Cu3Ti2W2 [P3m1, No. 156] | GGA-PBEsol | density of states within about 0.2 eV of the Fermi level 0.815 states/eV per atom